Computed values

- monoclinic HfO$_{2}$, interstitial arsenic atom ($\mathrm{As_{i}}$), at the energy minimum of the migration path: HSE06 (remark: not checked against measurements) relaxation volume (charge -1, Fermi level at the valence band top) 11.0 Å³, relaxation volume (charge -1, Fermi level at the conduction band bottom) 10.9 Å³
- Al_In in free-standing monolayer InSe: rev-vdW-DF2 (remark: such values missed their lab check) transition level above valence band (+2/+1) -1.02 eV, transition level below conduction band (+2/+1) 2.48 eV, transition level relative to the vacuum level (+2/+1) -7.18 eV, transition level above valence band (+1/0) -0.27 eV, transition level below conduction band (+1/0) 1.73 eV, transition level relative to the vacuum level (+1/0) -6.43 eV
- reaction of H$_{2}$O$_{2}$ with GeH(OH)(GeH$_{3}$)$_{2}$ in water to give H$_{2}$O and GeH(OOH)(GeH$_{3}$)$_{2}$, un-ionized molecules at 1 M in pure water, without explicit solvation: r²SCAN-D4/SMD//B3LYP-D4 (remark: checked against only a few measurements) Gibbs energy of reaction at 25 °C 2.2 kJ/mol
- electron-induced dipolar dissociation of gaseous GaH(AsH$_{3}$) into H⁻ and Ga(AsH$_{3}$)⁺: r²SCAN-D4//ωB97X-D3(BJ) (remark: not checked against measurements) thermochemical threshold energy at 0 K 7.62 eV